First-principles data

HSE06 gives a neutral vacancy on the P sublattice (site 1 of 6) in ordered In₀.₃₇₅Al₀.₆₂₅P₀.₇₅Sb₀.₂₅ (Cm) (relative to the pure elements, supercell of 48 atoms) (remark: doubtful: it includes the strain energy of another functional's geometry) a formation enthalpy of 4.52 eV. TM gives a neutral Al vacancy (next to 3 Al, 8 Cu and 1 Ga) in Cu7GaAl4 (P-1) (24-atom cell, from the pure elements) (remark: doubtful: it includes the strain energy of another functional's geometry) a formation enthalpy of 1.37 eV. PET-MAD-S 1.6 (machine-learned potential) predicts that neutral Ca on the Sr site (site 2 of 2) in Ca₄Sr₃Zn (P4/mmm) (relative to the pure elements, supercell of 32 atoms) has a formation enthalpy of -0.03 eV. PET-OMat-S (machine-learned potential) gives a neutral vacancy on the N sublattice in willemite-II N₄Si₃ (I4̄3d) (N-rich limit, 28-atom supercell) a formation enthalpy of 4.51 eV. PBEsol predicts that a neutral Mn vacancy in Zr2MnZn (P4/mmm) (32-atom cell, from the pure elements) has a formation enthalpy of 0.96 eV. BLYP predicts that a neutral interstitial Li atom in CoH₆K₂Mg (P3̄) (relative to the pure elements, supercell of 30 atoms) (remark: doubtful: it includes the strain energy of another functional's geometry) has a formation enthalpy of 0.98 eV. r2SCAN predicts that a neutral vacancy on the Sb sublattice (next to 4 Al) in ordered Ga₀.₂Al₀.₈As₀.₄Sb₀.₆ (P1) (relative to the pure elements, supercell of 40 atoms) has a formation enthalpy of 3.66 eV. HSE06 gives neutral Y on the Al site in AlCSc₂Y (P4/mmm) (relative to the pure elements, supercell of 30 atoms) (remark: doubtful: it includes the strain energy of another functional's geometry) a formation enthalpy of 4.03 eV. PBEsol gives neutral Rh on the Si site in NbRh₅Si (P4/mmm) (relative to the pure elements, supercell of 28 atoms) a formation enthalpy of 5.13 eV. HSE06+D3(BJ) predicts that a neutral S-on-W antisite in WMoS4 (P-6m2) (24-atom cell, from the pure elements) (remark: doubtful: it includes the strain energy of another functional's geometry) has a formation enthalpy of 6.25 eV. PET-OMat-S (machine-learned potential) predicts that a neutral vacancy on the Na sublattice (site 2 of 2) in ordered Rb₀.₅K₁.₅NaAs (P3m1) (relative to the pure elements, supercell of 32 atoms) has a formation enthalpy of 1.01 eV. MACE-MPA-0 (machine-learned potential) predicts that a neutral Cu-on-Ni antisite in ScNi4Cu (F-43m) (24-atom cell, from the pure elements) has a formation enthalpy of 0.15 eV. LDA gives a neutral vacancy on the Ni sublattice in GeNiTi (P4/nmm) (relative to the pure elements, supercell of 24 atoms) a formation enthalpy of 1.59 eV. vdW-DF2 predicts that a neutral C-on-Ge antisite (site 5 of 6) in Sn2Si5CGe6 (P1) (28-atom cell, from the pure elements) (remark: doubtful: it includes the strain energy of another functional's geometry) has a formation enthalpy of 0.65 eV. PET-OMat-S+D3(BJ) (machine-learned potential) gives a neutral Cd vacancy (next to 2 S and 2 Te) in Cd2Hg2STe3 (Pmm2) (32-atom cell, from the pure elements) a formation enthalpy of 2.17 eV. r2SCAN gives neutral Hf on the Cd site (site 3 of 3) in Cd₃Ga₂HfO₈ (Cm) (relative to the pure elements, supercell of 28 atoms) a formation enthalpy of -4.07 eV. r2SCAN predicts that a neutral vacancy on the Mo sublattice in Al₅CuMoW (P4/mmm) (relative to the pure elements, supercell of 32 atoms) has a formation enthalpy of 2.42 eV. r²SCAN-L predicts that neutral Ca on the Cu site (5-fold site) in CaCu₂P₂ (P4/nmm) (relative to the pure elements, supercell of 30 atoms) (remark: doubtful: it includes the strain energy of another functional's geometry) has a formation enthalpy of 0.80 eV. SCAN gives a neutral vacancy on the Mg sublattice in ordered Cs₀.₅Rb₀.₅MgSb (P4mm) (relative to the pure elements, supercell of 24 atoms) (remark: doubtful: it includes the strain energy of another functional's geometry) a formation enthalpy of 2.50 eV. HSE06 predicts that a neutral vacancy on the La sublattice (next to 1 Ge, 2 S and 3 Te) in ordered La₃GeTe₁.₅S₀.₅ (P1̄) (relative to the pure elements, supercell of 36 atoms) (remark: doubtful: it includes the strain energy of another functional's geometry) has a formation enthalpy of 2.92 eV. r²SCAN+D3(BJ)-ATM gives a neutral vacancy on the Ag sublattice (site 1 of 2) in Ag₂CaSe₄Te (Imma) (relative to the pure elements, supercell of 32 atoms) (remark: doubtful: it includes the strain energy of another functional's geometry) a formation enthalpy of 0.67 eV. LAK gives neutral Sb on the As site (next to 4 Al) in ordered Ga₀.₂₅Al₀.₇₅As₀.₅Sb₀.₅ (R3m) (relative to the pure elements, supercell of 32 atoms) (remark: doubtful: it includes the strain energy of another functional's geometry) a formation enthalpy of 0.81 eV. r²SCAN+SOC gives neutral Ag on the Cu site in AgCuGe₂La (I4̄m2) (relative to the pure elements, supercell of 25 atoms) (remark: doubtful: it includes the strain energy of another functional's geometry) a formation enthalpy of 0.06 eV. PET-OMAD-S (machine-learned potential) gives a neutral S vacancy (site 3 of 7) in NbW3S7Se (P3m1) (36-atom cell, from the pure elements) (remark: doubtful: it includes the strain energy of another functional's geometry) a formation enthalpy of 3.54 eV.